Q: What does r²SCAN on r²SCAN+rVV10 geometries give for a surface Si atom (bonded to 4 Ni and Si, and to S of the adsorbate; level with the adsorbate-free surface's top heavy atom) beside reacted BuSH (split into C4H9S (on Si) and H (on Si)) on bare NiSi(010), in the setting Pnma, whose b is the shortest axis (coverage 0.89 per nm²) (remark: the thin slab distorts; the surface is metastable, as it has a lower form; other products may be lower)?
A: The Bader charge of Si (ground state) is 0.72 e and the Bader charge of Si (with the core hole, counting its charge) is -0.16 e.

Task: estimate the r²SCAN on r²SCAN+rVV10 geometries result for a Si atom (bonded to N and 3 C) of intact adsorbed SiMe3(NMe2) on bare monoclinic HfO2(001) (coverage 0.95 per nm²) (remark: the surface is metastable, as it has a lower form; a bond of the surface opens).
Answer: Bader charge of Si (ground state) 2.84 e, Bader charge of Si (with the core hole, counting its charge) 1.96 e and adsorbate's gain of Bader electrons with the core hole (which overstates the charge transfer) 0.14